According to WC, a (010) film of CaPb2Te3 (about 10 Å thick, with Ba for the outermost Ca) has a calculated min. direct gap of 1.186 eV.